Simulation summary

| Formula | Symmetry | Method | Remark | Energy of mixing from KLi3PbO4 and NaLi3PbO4 in the P-1 structure [meV/atom] |
|---|---|---|---|---|
| ordered K0.5Na0.5Li3PbO4 | P1 | r2SCAN meta-GGA | doubtful: the cell and its end members may not have kept one structure | 9.394 |